DFT results

formula	symmetry	system	method	remark	result
alpha-BaHfP2O8	-	-	DFT-HSE06	-	computed direct band gap 6.911 eV
monoclinic ordered In0.75Ga0.25P0.75As0.25	#8	ε_biax = +2.4% in the (001) plane, all other strains zero	DSH	-	computed direct band gap 0.875 eV
trigonal PtSSe	#164	-	r²SCAN+D3(BJ)	without LO-TO splitting	highest optical phonon frequency at Γ 334 1/cm
trigonal KInW2O8	#164	-	GW (G0W0@r²SCAN)	-	computed band gap 6.92 eV
trigonal IrSF	#156	-	rVV10	-	atomic volume 15.8 Å^3/atom
D019 MoRh3	P63/mmc	-	DFT-HSE06	-	softest optical mode frequency at q = 0 (negative if unstable) 112.5 1/cm
InAl6P7	Imm2	-	r²SCAN+D3(BJ)-ATM	-	atomic volume 21.0 Å^3/atom
monoclinic AlGaS2Te	#9	-	WC	-	enthalpy of mixing ΔH_mix from the I41md end members Ga2S2Te and Al2S2Te -0.046 meV atom⁻¹
Eu2Pd3	Immm	-	HISS	-	computed band gap 0.00 eV
tetragonal Pb5C4Ge	#119	ε_biax = +1% in the (001) plane, all other strains zero	DFT-PBEsol	-	computed band gap 0.00 eV
tetragonal Zr2PdCu	#123	-	DFT-r2SCAN	-	density 8.176 g/cm³; mean NN distance 2.841 Å; unit-cell edge length a 3.333 Å; c-axis lattice parameter 6.442 Å; mean distance d_avg of the 8 nearest atoms from the Zr site 2.855 Å
tetragonal CaAg2GeSi	#107	-	BLYP	-	ΔE_f -0.25 eV per atom